| Compound | Symmetry | Functional | Remark | Mean altermagnetic splitting in HSE06 [eV] |
|---|---|---|---|---|
| SmCrTeO₆ | P3̄1c, no. 163 | a test of r2SCAN+U's magnetic order (no splitting calculated) | - | 0.000 |
| IrO₂F₂ | I4₁md, no. 109 | a study of an altermagnet's splitting in HSE06 (with r2SCAN's k-mesh correction) | from a coarse k-mesh | 0.046 |
| RbMn2As2H | I4mm | a study of an altermagnet's splitting in HSE06 (with r2SCAN's k-mesh correction) | from a coarse k-mesh | 0.317 |
| K₂MnTe₂ | Ibam, no. 72 | a test of r2SCAN+rVV10's magnetic order (no splitting calculated) | - | 0.000 |
| CaMn₂Cu₃P₃ | Amm2, no. 38 | a study of an altermagnet's splitting in HSE06 (with r2SCAN's k-mesh correction) | - | 0.084 |
| sodium manganese trifluoride (NaMnF₃) | Pnma, no. 62 | a study of an altermagnet's splitting in HSE06 (with r2SCAN's k-mesh correction) | from a coarse k-mesh | 0.002 |
| HgMn2O4 | I41/amd | a study of an altermagnet's splitting in HSE06 (with r2SCAN+U's k-mesh correction) | - | 0.083 |
| Mn₂PN₃ | Cmc2₁, no. 36 | a study of an altermagnet's splitting in HSE06 (with r2SCAN's k-mesh correction) | - | 0.052 |
| cesium chromium triiodide (CsCrI₃) | Pbcn, no. 60 | hybrid DFT (HSE06) | - | 0.000 |
| Mn2VOF5 | Pmn21 | a test of r2SCAN+U's magnetic order (no splitting calculated) | - | 0.000 |
| CsMn₂F₆ | Imma, no. 74 | a test of r2SCAN+U's magnetic order (no splitting calculated) | - | 0.000 |
| Fe₂AsF₃ | I4̄m2, no. 119 | a test of r2SCAN+U's magnetic order (no splitting calculated) | - | 0.000 |